Computed values

Calculations on the TaN(10-11) surface reaction TaNI2* → TaNI* + I* (ε phase, N-terminated slab) with rev-vdW-DF2 (remark: this method puts whole depositions too far uphill) yield a reaction energy (each species adsorbed separately) of -0.14 eV.
With r2SCAN on r2SCAN+rVV10 geometries, we obtain for a C atom (bonded to H, 2 C and Mg, and to Ir of the surface) of intact adsorbed MgCp2 on p(2×2)-O/Ir(111) (0.25 ML, fcc hollow) (at a coverage of 0.98/nm²) (remark: partly dissociated, with a bond stretched by over 18%) a Bader charge of C (ground state) of -0.25 e, a Bader charge of C (with the core hole, counting its charge) of -1.20 e and an adsorbate's gain of Bader electrons with the core hole (which overstates the charge transfer) of 0.67.